Compound; Space group; Method; Real dielectric function ε_1(633 nm); Im(ε) at 633 nm
Pd4La2SrGe4; Immm, no. 71; r²SCAN; -0.56; 9.4
MoAs; P-6m2, no. 187; r²SCAN; 7.8; 17